Computed values

| Crystal | Space group | System | Method | Remark | Result |
|---|---|---|---|---|---|
| ordered Hf<sub>0.8</sub>Zr<sub>0.2</sub>S<sub>0.8</sub>Se<sub>1.2</sub> | Cm, monoclinic | 2D slab, thickness 1 layer | r2SCAN+rVV10+SOC | doubtful: it includes the strain energy of another functional's geometry | formation enthalpy -1.60 eV atom⁻¹ |
| Mg4CuZn | I422 | (100) surface, 6.5 Å film | HSE06 | doubtful | N(E) within ~0.2 eV of E<sub>F</sub> 0.342 states/eV per atom |
| Si (silicon) | P222<sub>1</sub>, orthorhombic | neutral vacancy (site 5 of 7), relative to the pure elements, supercell of 72 atoms | HSE06 | - | energy of formation 3.90 eV |
| Mo3B2 | P4/mbm | Ge substituting for Mo (6-fold site), 8.33% Ge | GGA-PBEsol | - | N(E) within ~0.4 eV of E<sub>F</sub> 0.501 states/eV per atom |
| La<sub>6</sub>PAs<sub>5</sub>(010) | C2/m, monoclinic | 12.9 Å slab | HSE06 | - | computed energy band gap 0.15 eV |
| Y3Co2 | P-3m1 | (0001) surface, 11.6 Å film | LDA | doubtful: it includes the strain energy of another functional's geometry | specific surface energy 0.93 J/m^2 |
| Hf2Te3Se | Pm | - | rev-vdW-DF2 | - | atomic volume 29.2 A^3/atom |
| Li<sub>2</sub>CaBr<sub>4</sub> | C2/m, monoclinic | - | TASK | - | computed energy band gap 6.87 eV |
| Nb3MnSe6 | P6322 | - | GGA-PBEsol | - | N(E) within ~0.4 eV of E<sub>F</sub> 0.408 states/eV per atom; max. atomic spin moment m<sub>s</sub> 3.711 μ_B |
| SnSi<sub>3</sub>CGe<sub>3</sub>(11-20) | R3m, rhombohedral | 5.7 Å slab | LDA | - | vacuum work function 4.96 eV |
| Pd<sub>8</sub>GaTe<sub>2</sub>(010) | P-1, triclinic | 12.0 Å slab | HSE06 | - | computed energy band gap 0.00 eV |
| CrCoP | Pnma, orthorhombic | - | r²SCAN | - | N(E) within ~0.4 eV of E<sub>F</sub> 0.842 states/eV per atom; spin polarisation of the electronic states near the Fermi level 43.91 %; max. atomic spin moment m<sub>s</sub> 2.277 μ_B |
| CaRuSn | P4/nmm, tetragonal | - | r²SCAN | - | atomic volume 23.7 A^3/atom |
| CaPb<sub>3</sub> | Pm-3m, cubic | neutral Ca antisite on the Pb site, supercell of 32 atoms, under calcium-rich conditions | vdW-DF2 | doubtful: it includes the strain energy of another functional's geometry | energy of formation -0.84 eV |
| Ge3SSeTe | P1 | neutral Te vacancy (site 2 of 2), 36-atom cell, from the pure elements | GGA-PBEsol | - | energy of formation 1.83 eV |
| ZrTiCSe | P6<sub>3</sub>mc, hexagonal | neutral C vacancy, relative to the pure elements, supercell of 32 atoms | HSE06 | doubtful: it includes the strain energy of another functional's geometry | energy of formation 3.23 eV |